Simulation summary

amorphous InGaZnO4, Ga atom (bonded to 5 O; 3.18 Å from the defect) at an O vacancy (charge +2; the missing O was bonded to 2 In and 1 Ga; nearest metals Ga at 2.4 Å, In at 2.5 Å, In at 2.5 Å, Ga at 3.0 Å and Zn at 3.1 Å); r2SCAN meta-GGA (remark: not checked against measurements; a learned potential made the glass; without the cell's charged background, about 0.2 eV higher per unit of positive charge; with the core hole its sign may differ); Ga 1s binding energy shift in the initial-state approximation, relative to the Ga mean in the pristine film 0.10 eV; initial-state ΔBE(Ga 1s) vs. the same atom without the defect 0.02 eV